Calculated properties

LAK predicts that Pd2Ta (#71) (r2SCAN-optimized geometry with lattice parameters a < b < c) has a Sharvin conductance per unit area through the (111) plane of 0.873 ×10¹⁵ S/m².
r2SCAN gives InPt4La (#216) (structure optimized with r2SCAN) a Sharvin conductance per unit area through the (001) plane of 0.370 ×10¹⁵ S/m², a Sharvin conductance per unit area through the (110) plane of 0.379 ×10¹⁵ S/m² and a Sharvin conductance per unit area through the (111) plane of 0.372 ×10¹⁵ S/m².
PBEsol predicts that CaPdSn2 (Cmcm) (r2SCAN structure, axes a < c < b) has a Sharvin conductance per unit area through the (111) plane of 0.438 ×10¹⁵ S/m².
HSE06 predicts that In2IrLa (#63) (crystal structure from r2SCAN, cell edges a, c, b in order of increasing length) has a Sharvin conductance per unit area through the (001) plane of 0.418 ×10¹⁵ S/m², a Sharvin conductance per unit area through the (100) plane of 0.378 ×10¹⁵ S/m², a Sharvin conductance per unit area through the (010) plane of 0.350 ×10¹⁵ S/m², a Sharvin conductance per unit area through the (110) plane of 0.380 ×10¹⁵ S/m², a Sharvin conductance per unit area through the (101) plane of 0.395 ×10¹⁵ S/m² and a Sharvin conductance per unit area through the (011) plane of 0.415 ×10¹⁵ S/m².
PBEsol gives A15 PtMo3 (#223) (structure optimized with r2SCAN) (remark: the lattice has imaginary phonons at 295 K in one or more functionals) a Sharvin conductance per unit area through the (001) plane of 0.742 ×10¹⁵ S/m², a Sharvin conductance per unit area through the (110) plane of 0.819 ×10¹⁵ S/m² and a Sharvin conductance per unit area through the (111) plane of 0.866 ×10¹⁵ S/m².
LAK predicts that Au3Sr7 (#186) (structure optimized with r2SCAN) has a Sharvin conductance per unit area through the (0001) plane of 0.197 ×10¹⁵ S/m², a Sharvin conductance per unit area through the (10-10) plane of 0.182 ×10¹⁵ S/m², a Sharvin conductance per unit area through the (11-20) plane of 0.183 ×10¹⁵ S/m² and a Sharvin conductance per unit area through the (10-11) plane of 0.192 ×10¹⁵ S/m².
PBEsol predicts that Cd11Ba (#141) (structure optimized with r2SCAN) has a Sharvin conductance per unit area through the (001) plane of 0.221 ×10¹⁵ S/m², a Sharvin conductance per unit area through the (100) plane of 0.264 ×10¹⁵ S/m², a Sharvin conductance per unit area through the (110) plane of 0.258 ×10¹⁵ S/m², a Sharvin conductance per unit area through the (101) plane of 0.243 ×10¹⁵ S/m² and a Sharvin conductance per unit area through the (111) plane of 0.253 ×10¹⁵ S/m².
r²SCAN + SOC gives MnP-type platinum monogermanide (at the r2SCAN equilibrium geometry, lattice constants ordered b < a < c) a Sharvin conductance per unit area through the (111) plane of 0.400 ×10¹⁵ S/m².
HSE06 gives PtSrAs (#194) (structure optimized with r2SCAN) a Sharvin conductance per unit area through the (0001) plane of 0.151 ×10¹⁵ S/m², a Sharvin conductance per unit area through the (10-10) plane of 0.580 ×10¹⁵ S/m², a Sharvin conductance per unit area through the (11-20) plane of 0.602 ×10¹⁵ S/m² and a Sharvin conductance per unit area through the (10-11) plane of 0.543 ×10¹⁵ S/m².
r²SCAN + SOC gives CrB-type tungsten monoboride (r²SCAN meta-GGA geometry, axes labelled b, a, c from longest to shortest) a Sharvin conductance per unit area through the (001) plane of 1.22 ×10¹⁵ S/m², a Sharvin conductance per unit area through the (100) plane of 0.889 ×10¹⁵ S/m², a Sharvin conductance per unit area through the (010) plane of 0.960 ×10¹⁵ S/m², a Sharvin conductance per unit area through the (110) plane of 0.909 ×10¹⁵ S/m², a Sharvin conductance per unit area through the (101) plane of 1.04 ×10¹⁵ S/m² and a Sharvin conductance per unit area through the (011) plane of 1.17 ×10¹⁵ S/m².
r2SCAN predicts that Zn7Ru9Sb8 (#225) (structure optimized with r2SCAN) has a Sharvin conductance per unit area through the (001) plane of 0.195 ×10¹⁵ S/m², a Sharvin conductance per unit area through the (110) plane of 0.191 ×10¹⁵ S/m² and a Sharvin conductance per unit area through the (111) plane of 0.195 ×10¹⁵ S/m².
r²SCAN + SOC gives Re2C (#194) (structure optimized with r2SCAN) a Sharvin conductance per unit area through the (0001) plane of 0.881 ×10¹⁵ S/m², a Sharvin conductance per unit area through the (10-10) plane of 0.504 ×10¹⁵ S/m², a Sharvin conductance per unit area through the (11-20) plane of 0.501 ×10¹⁵ S/m² and a Sharvin conductance per unit area through the (10-11) plane of 0.559 ×10¹⁵ S/m².
r²SCAN + SOC gives L12 Zn3Nb (structure optimized with r2SCAN) a Sharvin conductance per unit area through the (001) plane of 0.491 ×10¹⁵ S/m², a Sharvin conductance per unit area through the (110) plane of 0.504 ×10¹⁵ S/m² and a Sharvin conductance per unit area through the (111) plane of 0.478 ×10¹⁵ S/m².
HSE06 predicts that NbS (niobium monosulfide) (#187) (structure optimized with r2SCAN) has a Sharvin conductance per unit area through the (0001) plane of 1.07 ×10¹⁵ S/m², a Sharvin conductance per unit area through the (10-10) plane of 0.836 ×10¹⁵ S/m², a Sharvin conductance per unit area through the (11-20) plane of 0.840 ×10¹⁵ S/m² and a Sharvin conductance per unit area through the (10-11) plane of 0.953 ×10¹⁵ S/m².
r²SCAN + SOC predicts that NiMgGe (#62) (remark: not checked against measurements) has a Sharvin conductance per unit area through the (111) plane of 0.588 ×10¹⁵ S/m² and an orientation-averaged ballistic conductance per unit area of 0.533 ×10¹⁵ S/m².
r²SCAN + SOC predicts that Zr5Sn3S (P63/mcm) (r2SCAN structure) has a Sharvin conductance per unit area through the (0001) plane of 0.301 ×10¹⁵ S/m², a Sharvin conductance per unit area through the (10-10) plane of 0.175 ×10¹⁵ S/m², a Sharvin conductance per unit area through the (11-20) plane of 0.181 ×10¹⁵ S/m² and a Sharvin conductance per unit area through the (10-11) plane of 0.270 ×10¹⁵ S/m².
LAK gives AlPtZr (#190) (structure optimized with r2SCAN) a Sharvin conductance per unit area through the (0001) plane of 0.457 ×10¹⁵ S/m², a Sharvin conductance per unit area through the (10-10) plane of 0.210 ×10¹⁵ S/m², a Sharvin conductance per unit area through the (11-20) plane of 0.214 ×10¹⁵ S/m² and a Sharvin conductance per unit area through the (10-11) plane of 0.336 ×10¹⁵ S/m².
PBEsol gives rock-salt tin monophosphide (#225) (remark: not checked against measurements) a Sharvin conductance per unit area through the (001) plane of 0.754 ×10¹⁵ S/m², a Sharvin conductance per unit area through the (110) plane of 0.858 ×10¹⁵ S/m², a Sharvin conductance per unit area through the (111) plane of 0.902 ×10¹⁵ S/m² and an orientation-averaged ballistic conductance per unit area of 0.842 ×10¹⁵ S/m².
r²SCAN + SOC gives Ta2La3N6 (#139) (structure optimized with r2SCAN) a Sharvin conductance per unit area through the (001) plane of 0.0260 ×10¹⁵ S/m², a Sharvin conductance per unit area through the (100) plane of 0.236 ×10¹⁵ S/m², a Sharvin conductance per unit area through the (110) plane of 0.251 ×10¹⁵ S/m², a Sharvin conductance per unit area through the (101) plane of 0.231 ×10¹⁵ S/m² and a Sharvin conductance per unit area through the (111) plane of 0.249 ×10¹⁵ S/m².
PBEsol gives Hf3Ni4Ge4 (Immm) (r2SCAN structure, axes a < b < c) a Sharvin conductance per unit area through the (001) plane of 0.127 ×10¹⁵ S/m², a Sharvin conductance per unit area through the (100) plane of 0.235 ×10¹⁵ S/m², a Sharvin conductance per unit area through the (010) plane of 0.184 ×10¹⁵ S/m², a Sharvin conductance per unit area through the (110) plane of 0.227 ×10¹⁵ S/m², a Sharvin conductance per unit area through the (101) plane of 0.232 ×10¹⁵ S/m² and a Sharvin conductance per unit area through the (011) plane of 0.185 ×10¹⁵ S/m².
PBEsol gives antiperovskite SnSc3C (structure optimized with r2SCAN) a Sharvin conductance per unit area through the (001) plane of 0.404 ×10¹⁵ S/m², a Sharvin conductance per unit area through the (110) plane of 0.364 ×10¹⁵ S/m² and a Sharvin conductance per unit area through the (111) plane of 0.364 ×10¹⁵ S/m².
r2SCAN predicts that Nb5Ge3 (I4/mcm) (r2SCAN structure) has a Sharvin conductance per unit area through the (001) plane of 0.285 ×10¹⁵ S/m², a Sharvin conductance per unit area through the (100) plane of 0.345 ×10¹⁵ S/m², a Sharvin conductance per unit area through the (110) plane of 0.359 ×10¹⁵ S/m², a Sharvin conductance per unit area through the (101) plane of 0.315 ×10¹⁵ S/m² and a Sharvin conductance per unit area through the (111) plane of 0.328 ×10¹⁵ S/m².
PBEsol gives PtLuGe (#62) (at the r2SCAN equilibrium geometry, lattice constants ordered b < a < c) a Sharvin conductance per unit area through the (111) plane of 0.483 ×10¹⁵ S/m².
PBEsol predicts that V2B3 (#63) (r²SCAN meta-GGA geometry, axes labelled b, a, c from longest to shortest) has a Sharvin conductance per unit area through the (001) plane of 0.879 ×10¹⁵ S/m², a Sharvin conductance per unit area through the (100) plane of 0.740 ×10¹⁵ S/m², a Sharvin conductance per unit area through the (010) plane of 0.612 ×10¹⁵ S/m², a Sharvin conductance per unit area through the (110) plane of 0.737 ×10¹⁵ S/m², a Sharvin conductance per unit area through the (101) plane of 0.775 ×10¹⁵ S/m² and a Sharvin conductance per unit area through the (011) plane of 0.874 ×10¹⁵ S/m².